DFT results

At the HSE06 level, In8Al2As8BiSb (#6) (remark: doubtful: it includes the strain energy of another functional's geometry) shows a mixing energy relative to In4AlAs4Sb and In4AlAs4Bi in the R3m structure of 2.339 meV atom⁻¹.